DFT results

amorphous InGaZnO4 quenched at 3 K/ps, O atom (bonded to 1 In, 1 Ga and 1 Zn; 2.47 Å from the defect) at an O vacancy holding one H (charge -1; as H on metal; the missing O was bonded to 1 In, 1 Ga and 2 Zn; nearest metals Ga at 1.7 Å, Zn at 1.9 Å, In at 2.4 Å, Zn at 2.5 Å and Ga at 3.5 Å) / LAK on r2SCAN geometries (remark: such values missed their lab check; a learned potential made the glass; it may ionize in a larger cell; metals trap two of the electrons, and in HSE06 such forms are almost never as stable as charge +1) / ¹⁷O QCC (C_Q) 5.23 MHz